DFT-r2SCAN predicts that the (0 0 1) tetragonal TiNb2 surface [I4/mmm, No. 139] (slab thickness = 9.6 Å) has a work function of 3.7 eV.

DFT-HSE06 predicts that TiRu4NiAl2 [R-3m] has a density of states within about 0.4 eV of the Fermi level of 0.407 states/eV per atom.

DFT (LDA) predicts that a (001) film of Li2CuSn2 (about 10 Å thick, with In for the outermost Li) (remark: doubtful) has a density of states within about 0.2 eV of the Fermi level of 0.425 states/eV per atom.

DFT-PBEsol gives trigonal Hf3PtAl3Ge2 [P31m, No. 157] a density of states within about 0.4 eV of the Fermi level of 0.620 states/eV per atom.

DFT-PBEsol predicts that nickel substituting for vanadium (Ni_V) (site 2 of 2) in hexagonal V4AuC2S [P-6m2, No. 187] (substitution level 1/16) has a density of states within about 0.4 eV of the Fermi level of 0.684 states/eV per atom.

GAM predicts that the (010) surface of Ti2TaRu3 [Cmmm] (13.0 Å film) has a density of states within about 0.2 eV of the Fermi level of 0.629 states/eV per atom.

OFR2 gives orthorhombic Sc5Co2As [Fmmm, No. 69] a density of states within about 0.4 eV of the Fermi level of 1.003 states/eV per atom.

DFT-HSE06 gives the (1 1 0) cubic MgZrPdZn surface [F-43m, No. 216] (slab thickness = 9.2 Å) a computed band gap of 0.0 eV.

DFT-r2SCAN gives tetragonal Hf2TiGe2 [P4/mbm, No. 127] a formation energy of -0.7 eV per atom.

DFT-HSE06 gives chlorine substituting for hydrogen (ClH) in cubic K2SiH6 [Fm-3m, No. 225] (substitution level 1/24) a computed widest gap near the Fermi level of 3.281 eV and a computed gap between filled and empty levels of 3.281 eV.

DFT-PBEsol gives Mn3SnC [Cmcm] a density of 8.009 g/cm³, a mean distance to the nearest neighbour of 2.082 Å, a lattice constant a of 2.953 Å, a lattice constant b of 10.40 Å, a lattice constant c of 7.977 Å and a mean distance from C to its 6 nearest neighbours of 1.960 Å.

N12 gives indium substituting for magnesium (InMg) in tetragonal Mg2Ga5 [I4/mmm, No. 139] (substitution level 1/12) a density of states within about 0.4 eV of the Fermi level of 0.291 states/eV per atom.

DFT-r2SCAN predicts that a neutral vacancy on the oxygen sublattice (VO) (next to 1 W) in monoclinic Sr2WAgO6 [C2/m, No. 12] (30-atom cell, chemical potentials of the pure elements) has a formation energy of 1.3 eV.

rVV10 gives monoclinic PtV2Se6 [C2/m, No. 12] a magnetic moment of 0.2 μB per atom.

DFT-HSE06 predicts that germanium substituting for gallium (GeGa) (site 8 of 8) in triclinic Ga2AsSb [P1, No. 1] (substitution level 1/16) has a computed widest gap near the Fermi level of 0.498 eV and a computed gap between filled and empty levels of 0.000 eV. Measurements on undoped GaAs0.5Sb0.5 (alloy, F-43m) find a band gap of 0.81 eV.

v2-sregTM gives the (0 0 1) orthorhombic SrMg2Pt surface [Cmcm, No. 63] (slab thickness = 8.1 Å) a work function of 3.3 eV.

DFT-r2SCAN predicts that the (1 0 1) tetragonal Cu2ZrF8 surface [I422, No. 97] (slab thickness = 14.1 Å) has a largest spin moment on one atom of 0.787 μB.

DFT-HSE06 gives triclinic FeVP2O8F2 [P-1, No. 2] a computed widest gap near the Fermi level of 2.438 eV, a computed gap between filled and empty levels of 2.438 eV and a largest spin moment on one atom of 4.317 μB.

vdW-DF-cx predicts that the (1 0 0) monoclinic CSi7 surface [C2/m, No. 12] (slab thickness = 3.7 Å) (remark: doubtful: it includes the strain energy of another functional's geometry) has a surface energy of 0.7 J/m².

SOGGA predicts that cadmium substituting for indium (CdIn) in rhombohedral InGa5P6 [R3, No. 146] (substitution level 1/4) has a computed widest gap near the Fermi level of 1.115 eV and a computed gap between filled and empty levels of 0.000 eV.

DFT-r2SCAN gives Rh substituting for V (12-fold site) in V5Se4 [I4/m] (1 in 15) a substitution energy of 1.2 eV.

DFT-r2SCAN predicts that the (0 0 1) monoclinic WP4 surface [C2/c, No. 15] (slab thickness = 5.4 Å) has a computed band gap of 0.0 eV.

SOGGA predicts that a neutral vacancy on the gold sublattice (VAu) (next to 11 Au, 1 Ba and 1 Zn) in triclinic BaAu11Zn [P-1, No. 2] (calculated in a cell of 26 atoms) has a density of states within about 0.4 eV of the Fermi level of 0.283 states/eV per atom.

BEEF-vdW predicts that chlorine substituting for selenium (ClSe) (site 2 of 2) in monoclinic Mg2Cd2Se3Te [C2, No. 5] (substitution level 1/12) has a computed widest gap near the Fermi level of 1.456 eV and a computed gap between filled and empty levels of 0.000 eV.